[DFT-HSE06] PmAlH6 [R-3m] (remark: 4f levels left out): calculated band gap = 3.03 eV
[DFT-HSE06] spinel CuCrTiS4 [Imma]: calculated band gap = 0.27 eV
[DFT-HSE06] C24H16Cd2N14O6 [P-1]: calculated band gap = 2.95 eV
[GW (G0W0@r2SCAN)] barium gallate [Cmc2_1]: calculated band gap = 5.77 eV